Calculated properties

With r²SCAN, we obtain for Sc-substituted ZnO (P63mc, Zn-site dopant fraction 1.39%, dopant density 5.9×10²⁰ cm⁻³) (periodic dopants in the neutral charge state, lattice vectors of the r2SCAN-relaxed undoped host) (remark: not checked against measurements) a difference in Fermi level depth in the conduction band (with SOC minus without, undoped host, rigid bands, equal electron count) of 0.000 eV.